DFT results

| Crystal | Symmetry | Method | Largest long-lived d-shell local moment in the paramagnetic state [Bohr magnetons] | Maximum instantaneous local moment of a d shell [Bohr magnetons] |
|---|---|---|---|---|
| MgZnHfTiN4 | P2/m | PBEsol+DMFT | 0.023 | 1.296 |